| crystal | space group | system | functional | remark | electron work function [eV] |
|---|---|---|---|---|---|
| MoRh2Zn | P4/mmm, no. 123 | (110) face, 7.9 Å slab | HSEsol | - | 4.76 |
| EuCdPb | P63mc, no. 186 | (11-20) face, 7.5 Å slab | r2SCAN | - | 3.79 |
| Y6GaAs2 | P-62m, no. 189 | (10-10) face, 13.6 Å slab | PBEsol | - | 2.96 |
| Ni5Al | P-62m, no. 189 | (10-10) face, 14.9 Å slab | LDA | - | 4.44 |
| Hf4SbAsP2 | P-6m2 | (11-20) surface, 9.3 Å film | r2SCAN | - | 4.01 |
| NiAuSnSb | P3m1 | (11-20) surface, 10.3 Å film | PBEsol | - | 4.59 |
| Ti4TaN4 | I4/m, no. 87 | (100) face, 6.6 Å slab | r2SCAN | - | 2.89 |
| Ir3Si | I4/mcm, no. 140 | (101) face, 10.9 Å slab | r2SCAN | - | 5.07 |
| Ti4VPd3 | P4/mmm, no. 123 | (110) face, 10.2 Å slab | r2SCAN | doubtful | 4.00 |
| YRhPO | P4/nmm, no. 129 | (100) face, 7.8 Å slab | PBEsol | - | 4.12 |
| CoPdP | P4/nmm | (100) surface, 8.9 Å film | TM | - | 4.86 |
| LaSnSe | P4/nmm | (100) surface, 8.4 Å film | PBEsol | - | 3.99 |
| Hf2Rh2In | P4/mbm | (100) surface, 7.5 Å film | HSE06 | - | 3.81 |
| ScZrRuFe | F-43m, no. 216 | (110) face, 4.5 Å slab | HSE03 | - | 3.69 |
| V3Ru2 | P4/mmm, no. 123 | (110) face, 4.2 Å slab | PBEsol | - | 4.69 |
| Co2Pt | Pnma, no. 62 | (100) face, 7.7 Å slab | LDA | - | 4.83 |
| NiCu3Al3 | R3m, no. 160 | (11-20) face, 6.7 Å slab | HSEsol | - | 4.51 |
| Mg6InGa5 | C2/m, no. 12 | (010) face, 19.3 Å slab | mTASK | - | 3.27 |
| Mg3Ga2Al | Ibam, no. 72 | (010) face, 21.3 Å slab | PBEsol | doubtful | 3.61 |
| RuIrPd | P3m1, no. 156 | (11-20) face, 8.1 Å slab | LDA | - | 4.77 |
| BaAg3In | I4mm, no. 107 | (100) face, 5.0 Å slab | PBEsol | - | 3.40 |
| TiCo2Si | - | film, in (110) orientation,, thickness ~8 Å, Ni replacing the outermost Co atoms | HSEsol | doubtful | 4.59 |
| Sn4Bi2P | R-3m, no. 166 | (10-11) face, 7.4 Å slab | TM | - | 4.07 |
| Nb4W3Mo4 | - | film, in (110) orientation,, ca. 9 Å thick, in the ordered crystal's own setting, outermost W sites occupied by Ta | PBEsol | - | 4.31 |
| Y5NiAu4 | P4/mmm, no. 123 | (101) face, 13.8 Å slab | AM05 | - | 2.77 |
| MnPdTe4 | - | film, in (010) orientation,, approximately 8 Å in thickness, {11-20}-oriented with respect to the parent hexagonal axes | r2SCAN | - | 4.75 |
| KRuPb2O6 | P21/c | (010) surface, 9.4 Å film | HSE06 | doubtful | 5.47 |
| Ir4Al | - | (100) film, about 9 Å thick ({310} on the underlying cubic axes), with Pt for the outermost Ir | HSE06 | - | 5.02 |
| Mg3Y2Au4 | P-3m1, no. 164 | (0001) face, 9.5 Å slab | r2SCAN | - | 3.62 |
| URh2Ge2 | P4/nmm, no. 129 | (100) face, 8.3 Å slab | rVV10 | not the ground state | 4.43 |
| Ag5Cu | Amm2 | (010) surface, 8.4 Å film | r2SCAN | - | 4.15 |
| HfNbCSn | - | film, in (10-10) orientation,, thickness ~8 Å, Pb replacing the outermost Sn atoms | PBEsol | - | 3.73 |